Calculations on a neutral Ti-on-Nb antisite (6-fold site) in ZnTiNb2O8 (P2) (24-atom cell) with r2SCAN+D3(BJ)-ATM yield a net spin moment of the cell of 1 μB and a largest spin moment on one atom of 0.444 μB.
With DFT-PBEsol, we obtain for the (110) facet of cubic Ag1 Cs2 F6 Sc1 (Fm-3m, no. 225) (9.5-Å-thick slab) an electron affinity of 3.34 eV.
With DFT-HSE06, we obtain for tetragonal Al2 Cu1 Mo1 (P4/mmm, no. 123) a density of states within about 0.4 eV of the Fermi level of 0.242 states/eV per atom, a spin polarisation near the Fermi level of 32.07 % and a largest spin moment on one atom of 0.659 μB.
Calculations on the (110) facet of tetragonal As2 Ba1 Ge1 (I-42d, no. 122) (13.2-Å-thick slab) with DFT-HSE06 yield an ionization energy of 4.11 eV.
Calculations on the (001) facet of monoclinic Ge2 Sn1 (C2/m, no. 12) (H-passivated thin film, t = 8.2 Å) with DFT-HSE06 yield a calculated smallest direct gap of 1.116 eV.
Calculations on a sheet of As2Se3 (P-3m1) (2 layers) with PBEsol+D3(BJ) yield an ionization energy of 5.02 eV.
Calculations on Ni substituting for V in B-V2O5 (C2/c) (1 in 8) with AM05 yield a calculated gap between filled and empty levels of 0.218 eV.
Calculations on a (0001) thin film of Ac1 At3 (approximately 12 Å thick) with DFT-HSE06 yield a calculated smallest direct gap of 3.197 eV.